Simulation summary

formula	case	theory	remark	net charge of the reacting Pd atom from Bader analysis of the transition state [e]	net charge of the reacting N atom from Bader analysis of the transition state [e]	net charge of the reacting H atom from Bader analysis of the transition state [e]
bare Pd(111)	reaction NH3 → NH2* + H* (dissociative adsorption), 1.05 nm² cell	r²SCAN+rVV10	r2SCAN+rVV10's magnetism here may be an artefact	0.20	-0.99	0.08